Simulation summary

PBEsol gives ordered ZnTe₀.₇₅Se₀.₂₅ (P4̄3m) a formation energy of -0.45 eV per atom.
optB88-vdW gives BaSrHf₂O₆ (barium strontium hafnium oxide) (Imm2) a calculated widest gap near the Fermi level of 3.950 eV and a calculated gap between filled and empty levels of 3.950 eV.
revPBE predicts that the (11-20) surface of SrPtAs (P63/mmc) (8.6 Å film) has a work function of 3.31 eV.
PBE gives ordered W₀.₅Mo₀.₅ (Cmmm) a lattice constant a of 3.170 Å, a lattice constant b of 4.492 Å, a lattice constant c of 4.492 Å, a density of 14.52 g/cm³, a mean distance to the nearest neighbour of 2.749 Å and a shortest distance between two atoms of 2.749 Å.
PBE predicts that MgGeN₂ (magnesium germanium nitride) (P3m1) has a lowest optical phonon at the zone centre (negative if imaginary) of 158.1 cm⁻¹.
RPBE predicts that the (100) facet of ZrGa2-type TiAl₂ (3.9 Å thick film) (remark: doubtful: it includes the strain energy of another functional's geometry) has a surface energy of 1.60 J/m².
PBEsol gives the (010) surface of MgSi (P-1) (5.8 Å film) a work function of 3.29 eV.
PBE predicts that HfWN2 (P-6m2) has a density of states within about 0.4 eV of the Fermi level of 0.304 states/eV per atom.
SCAN gives the (112̄0) facet of CuPt-ordered InP₀.₅As₀.₅ (4.2 Å thick film) an ionization potential of 5.44 eV.
PBE gives CrMoCN (P3m1) (remark: doubtful) a density of states within about 0.2 eV of the Fermi level of 0.511 states/eV per atom and a mean Fermi velocity of 3.935 10⁵ m/s.
PBE predicts that the (110) surface of MoGeSi (I4mm) (9.3 Å film) has a mean distance to the nearest neighbour of 2.571 Å, a distance between the film's outermost nuclei of 7.189 Å and a shortest distance between two atoms of 2.519 Å.
PBE predicts that the (001) facet of rutile chromium dioxide (P4₂/mnm) (4.4 Å thick film) has an ionization potential of 6.42 eV.
r2SCAN gives the (101) facet of BaCr₂As₂ (barium chromium arsenide) (I4/mmm) (3.8 Å thick film) (remark: not the ground state) a net magnetic moment of 1.60 μB per atom.
PET-OMat-S (machine-learned potential) predicts that a neutral platinum antisite on the silicon site in ordered Pt₂Si₀.₅Ge₀.₅ (Cmmm) (24-atom cell, chemical potentials of the pure elements) has a formation energy of 2.77 eV.
RPBE predicts that a neutral carbon vacancy defect (next to 2 Hf and 4 Ta) in HfTa₃C₄ (hafnium tantalum carbide) (Pm3̄m) (32-atom cell, chemical potentials of the pure elements) (remark: doubtful: it includes the strain energy of another functional's geometry) has a formation energy of 0.68 eV.
PBEsol predicts that Li1 N3 Na2 O6 (Imm2) (remark: doubtful) has a hole mass (harmonic mean over directions) of 4.369 m_e.
PBEsol gives the (0001) facet of C40 niobium disilicide (6.6 Å thick film) a density of states within about 0.2 eV of the Fermi level of 0.889 states/eV per atom.
HSE06@PBE predicts that N substituting for O (site 3 of 3) in β-Ga2O3 (C2/m) (8.33% N) has a calculated gap between filled and empty levels of 2.909 eV, a net spin moment of the cell of 1 μB and a largest spin moment on one atom of 0.299 μB.
PBEsol gives Sn substituting for As (site 2 of 4) in GaAl5As6 (Pmm2) (1 in 12) a substitution energy of 1.90 eV.
PBEsol gives the (010) facet of Ag1 Al1 S1 Se1 (Cc) (12.2 Å thick film) an electron affinity of 4.12 eV.
MEAM (force field) predicts that Pt₂Al₃ intermetallic (P3̄m1) has a volume of 16.2 Å³ per atom.
r2SCAN predicts that the (112̄0) facet of rhombohedral germanium telluride (4.2 Å thick film) has an ionization potential of 4.75 eV.
PBE gives gallium at the silicon position (site 1 of 3) in ordered Sn₀.₁₂₅Si₀.₃₇₅Ge₀.₅ (R3m) (1/12 substitution) a density of states within about 0.4 eV of the Fermi level of 0.091 states/eV per atom.
PBEsol gives the (100) surface of γ''-NbNi3 (I4/mmm) (5.4 Å film) a density of states within about 0.2 eV of the Fermi level of 1.165 states/eV per atom.
WC predicts that germanium at the manganese position in CaMn₂O₄ (calcium manganese oxide) (Fddd) (1/8 substitution) has a net spin moment of the cell of 5 μB and a largest spin moment on one atom of 4.470 μB.
PBE+rVV10L predicts that the (001) facet of NbCrP (niobium chromium phosphide) (Pnma) (3.7 Å thick film) has a work function of 4.19 eV.
r2SCAN predicts that a neutral phosphorus vacancy defect in BaRu₂P₂ (barium ruthenium phosphide) (I4/mmm) (25-atom cell, chemical potentials of the pure elements) (remark: doubtful: it includes the strain energy of another functional's geometry) has a formation energy of 4.92 eV.
PBEsol predicts that Be₂ZnCd₃Te₆ (beryllium zinc cadmium telluride) (P1) has a hole mass (harmonic mean over directions) of 0.233 m_e, a shear modulus (Hill average) of 21.22 GPa, a Young's modulus (Hill average) of 55.44 GPa, a highest zone-centre vibration of the computed cell of 457.2 cm⁻¹, an energy of mixing from BeZn2Te3 and BeCd2Te3 in the Imm2 structure of 4.015 meV/atom and a Poisson's ratio (Hill average) of 0.306.
PBEsol gives Cl1 N1 Ti2 (P3̄m1) a volume of 12.5 Å³ per atom.
PBEsol predicts that the (112̄0) facet of Cd1 Mg1 S1 Se1 (P3m1) (6.3 Å thick film) has a mean distance to the nearest neighbour of 2.454 Å, a distance between the film's outermost nuclei of 4.517 Å and a shortest distance between two atoms of 2.373 Å.
PBE gives Pd₅PtGe₃ (palladium platinum germanide) (Amm2) a volume of 15.6 Å³ per atom.
rVV10 gives a neutral germanium vacancy defect (site 1 of 4) in Ge4 S2 Se1 Te1 (Pm) (32 atoms/cell) (remark: doubtful: the moment doesn't fit the electron count, so bands are partly filled on this k-mesh) a net spin moment of the cell of 0.667 μB and a largest spin moment on one atom of 0.127 μB.